## amorphous In2O3, O atom (bonded to 4 In; 3.91 Å from the defect) at interstitial H (charge -1; as H on metal; nearest metals In at 1.9 Å, In at 2.0 Å, In at 2.9 Å, In at 3.3 Å and In at 3.4 Å)
LAK on r2SCAN geometries results
remark: such values missed their lab check; a learned potential made the glass; the structure isn't a minimum in HSE06; usually not the lowest form at this charge
C_Q(¹⁷O): 1.97 MHz

## amorphous In-Ga-Zn oxide (In:Ga:Zn = 1:3:6), O atom (bonded to 1 Ga and 2 Zn at 1.80 to 1.92 Å), defect-free, quenched sample 6
r2SCAN with semicore states results
remark: such values missed their lab check; a learned potential made the glass
C_Q(¹⁷O): 5.16 MHz